Calculated properties

Calculations on Ge6LaRh4 in I-42m with r2SCAN yield an interband ε_2 averaged over 800–2500 nm of 15.

With r2SCAN, we obtain for GaHf3Ru4 in R-3m an interband ε_2 averaged over 800–2500 nm of 16.

Calculations on SrIrZnSn2 in P4/nmm with r2SCAN yield an interband ε_2 averaged over 800–2500 nm of 26.

Calculations on Sc5ZrAs6 in C2/m with r2SCAN yield an interband ε_2 averaged over 800–2500 nm of 7.6.

Calculations on MgHfPd in P4/nmm with r2SCAN yield an interband ε_2 averaged over 800–2500 nm of 22.

Calculations on Ge3PdSc2 in Cm with r2SCAN yield an interband ε_2 averaged over 800–2500 nm of 44.

Calculations on Ag15In4Zn in P4/mmm with r2SCAN yield an interband ε_2 averaged over 800–2500 nm of 24.

Calculations on AgAu2MgZn in P2_1/m with r2SCAN yield an interband ε_2 averaged over 800–2500 nm of 50.

Calculations on Ga2GeTa5 in I4/mcm with r2SCAN yield an interband ε_2 averaged over 800–2500 nm of 35.

With r2SCAN, we obtain for Sc4PtCu3 in R-3m an interband ε_2 averaged over 800–2500 nm of 30.

With r2SCAN, we obtain for ZrPtAl2 in Cmcm an interband ε_2 averaged over 800–2500 nm of 24.

Calculations on Ru3ScZr2 in P4/mmm with r2SCAN yield an interband ε_2 averaged over 800–2500 nm of 18.

With r2SCAN, we obtain for Li13Si4 in Pbam an interband ε_2 averaged over 800–2500 nm of 9.5.

With r2SCAN, we obtain for Y2RuIr3P4 in P-4m2 an interband ε_2 averaged over 800–2500 nm of 19.

Calculations on Sc2InSb in I-4m2 with r2SCAN yield an interband ε_2 averaged over 800–2500 nm of 24.

With r2SCAN, we obtain for NbNiPt5 in P4/mmm an interband ε_2 averaged over 800–2500 nm of 33.